the Ba-Ni-In compound BaNi$_2$In (R$\bar{3}$m) was studied in r2SCAN, where its field gradient Vzz (Ba) equals -13.9 ×10²¹ V/m², its field gradient's asymmetry (Ba) equals 0.00, its quadrupole coupling size (Ba) equals 79.1 MHz, its highest NQR line (Ba) equals 39.6 MHz, its field gradient Vzz (Ni) equals 4.09 ×10²¹ V/m² and its field gradient's asymmetry (Ni) equals 0.00.
the Cs-Rb-In-Bi compound Cs$_2$RbInBi$_2$ (Ibam) was studied in r²SCAN+rVV10, where its field gradient Vzz (Cs) equals -7.84 ×10²¹ V/m², its field gradient's asymmetry (Cs) equals 0.53, its quadrupole coupling size (Cs) equals 0.650 MHz, its highest NQR line (Cs) equals 0.135 MHz, its field gradient Vzz (Rb) equals -5.53 ×10²¹ V/m² and its field gradient's asymmetry (Rb) equals 0.64.
Sc2TaFe (P4mm) was studied in r2SCAN, where its field gradient Vzz (Ta) equals 17.8 ×10²¹ V/m², its field gradient's asymmetry (Ta) equals 0.00, its quadrupole coupling size (Ta) equals 1361 MHz, its highest NQR line (Ta) equals 292 MHz, its field gradient Vzz (Fe) equals -0.79 ×10²¹ V/m² and its field gradient's asymmetry (Fe) equals 0.00.
Within r2SCAN, Sr$_2$Pd$_3$AuAs$_4$ (strontium palladium gold arsenide) (P$\bar{4}$m2) is found to have a field gradient Vzz (Sr) of -0.32 ×10²¹ V/m², a field gradient's asymmetry (Sr) of 0.18, a quadrupole coupling size (Sr) of 2.37 MHz and a highest NQR line (Sr) of 0.394 MHz.
Within r2SCAN, ScNi4Ga2Al (R-3m) is found to have a field gradient Vzz (Sc) of -0.90 ×10²¹ V/m², a field gradient's asymmetry (Sc) of 0.00, a quadrupole coupling size (Sc) of 4.77 MHz, a highest NQR line (Sc) of 1.02 MHz, a field gradient Vzz (Ga) of 1.54 ×10²¹ V/m² and a field gradient's asymmetry (Ga) of 0.00.
the Sr-La-In compound SrLa$_4$In$_5$ (P4/mmm) was studied in r2SCAN, where its field gradient Vzz (Sr) equals -1.02 ×10²¹ V/m², its field gradient's asymmetry (Sr) equals 0.00, its quadrupole coupling size (Sr) equals 7.49 MHz and its highest NQR line (Sr) equals 1.25 MHz.
La$_4$IrTe$_2$S (P2/m) was studied in r²SCAN+rVV10, where its field gradient Vzz (S) equals 0.46 ×10²¹ V/m², its field gradient's asymmetry (S) equals 0.60, its quadrupole coupling size (S) equals 0.779 MHz and its highest NQR line (S) equals 0.413 MHz.
AgCrSnSe$_2$S$_2$ (Imm2) was studied in r2SCAN, where its field gradient Vzz (Cr) equals -0.59 ×10²¹ V/m², its field gradient's asymmetry (Cr) equals 0.24, its quadrupole coupling size (Cr) equals 2.15 MHz, its highest NQR line (Cr) equals 1.09 MHz, its field gradient Vzz (Sn) equals -3.51 ×10²¹ V/m² and its field gradient's asymmetry (Sn) equals 0.30.